Computed values

| crystal | space group | system | method | remark | result |
|---|---|---|---|---|---|
| SnSi3 | Cm | - | GFN1-xTB (tight binding) | - | lowest optical phonon at the zone centre (negative if imaginary) 37.88 cm⁻¹ |
| Y4In3GaSe2 | Pm | under uniaxial strain of +2.4% in the [010] direction, other dimensions fixed | DFT (r2SCAN) | - | lowest optical phonon at the zone centre (negative if imaginary) 58.40 cm⁻¹ |
| MgIn2SnAs4 | I-42m | (001)-plane biaxial strain: +1.5% | CHGNet 0.3.0 (machine-learned potential) | - | lowest optical phonon at the zone centre (negative if imaginary) 36.18 cm⁻¹ |
| Cs2KSc3Te6 | C2/m | - | DFT (r2SCAN) | - | lowest optical phonon at the zone centre (negative if imaginary) 51.75 cm⁻¹; mean electronic relative permittivity 6.953; long-wavelength refractive index (mean over directions) 2.637 |
| GeBiF5 | C2/c | - | SevenNet-0 (machine-learned potential) | - | lowest optical phonon at the zone centre (negative if imaginary) -150.1 cm⁻¹ |
| Sr2AsCl | R-3m | - | DFT (r2SCAN) | - | lowest optical phonon at the zone centre (negative if imaginary) 85.85 cm⁻¹; mean electronic relative permittivity 5.025; long-wavelength refractive index (mean over directions) 2.242 |
| CdBiSbF8 | Cm | - | rVV10 | - | lowest optical phonon at the zone centre (negative if imaginary) 64.73 cm⁻¹ |
| Zr6GaSb | Pm-3 | - | PET-OMat-S (machine-learned potential) | - | lowest optical phonon at the zone centre (negative if imaginary) 85.71 cm⁻¹ |
| BaScLiSSe2 | Cmcm | (100) in-plane biaxial strain of +2%, no out-of-plane cell relaxation | DFT (r2SCAN) | - | lowest optical phonon at the zone centre (negative if imaginary) 59.53 cm⁻¹; mean electronic relative permittivity 6.103; long-wavelength refractive index (mean over directions) 2.470 |
| Cd2HgSe3 | Cc | (001)-plane biaxial strain: -1.5% | DFT (PBEsol) | - | lowest optical phonon at the zone centre (negative if imaginary) 24.22 cm⁻¹ |
| AlTaW4 | Cmmm | - | DFT (r2SCAN) | - | lowest optical phonon at the zone centre (negative if imaginary) 116.5 cm⁻¹ |
| Ge2Bi2S5 | P-3m1 | - | rVV10 | - | lowest optical phonon at the zone centre (negative if imaginary) -88.54 cm⁻¹ |
| PdZn7 | Fm-3m | - | PET-OMAD-S (machine-learned potential) | - | lowest optical phonon at the zone centre (negative if imaginary) 80.99 cm⁻¹ |
| strontium aluminum niobate | I4/m | - | DFT (PBEsol) | - | lowest optical phonon at the zone centre (negative if imaginary) 18.31 cm⁻¹ |
| AlSn3Cu2 | Fmm2 | uniaxial strain ∥ [010]: -3.6% | hybrid DFT (HSE06) | doubtful: this method may have relaxed the cell to another structure than the given one | lowest optical phonon at the zone centre (negative if imaginary) 67.71 cm⁻¹ |
| VRuCoSi3 | R3m | - | DFT (PBEsol) | - | lowest optical phonon at the zone centre (negative if imaginary) 151.8 cm⁻¹ |
| Cs2RbKF4 | P2/m | with the lattice vectors of Cs2RbTlF4 | HSE12s | - | lowest optical phonon at the zone centre (negative if imaginary) 43.91 cm⁻¹ |
| Zr3Sc2Zn | P4/mmm | - | PET-OMat-S (machine-learned potential) | - | lowest optical phonon at the zone centre (negative if imaginary) 74.51 cm⁻¹ |
| SbSeCl | P2_1/m | with the lattice vectors of AsSeCl | SevenNet-0+D3(BJ) (machine-learned potential) | doubtful: it relaxed to a cell whose proportions differ from the given one's by over 8% | lowest optical phonon at the zone centre (negative if imaginary) 44.19 cm⁻¹ |
| MgFePt2 | P4/mmm | - | rVV10 | - | lowest optical phonon at the zone centre (negative if imaginary) 76.65 cm⁻¹ |
| Ag2InSn | Amm2 | - | DFT (PBEsol) | - | lowest optical phonon at the zone centre (negative if imaginary) 57.12 cm⁻¹ |
| Ag2ZnGeS3Te | Cm | with the lattice vectors of Ag2ZnSnS3Te | MACE-MPA-0+D3(BJ) (machine-learned potential) | - | lowest optical phonon at the zone centre (negative if imaginary) 42.09 cm⁻¹ |
| Sc4PAs3 | Cmmm | uniaxial strain ∥ [010]: -1.5% | DFT (r2SCAN) | - | lowest optical phonon at the zone centre (negative if imaginary) 121.1 cm⁻¹ |
| Sn3Ge2Pb | I-4m2 | - | DFT (PBEsol) | - | lowest optical phonon at the zone centre (negative if imaginary) 27.13 cm⁻¹ |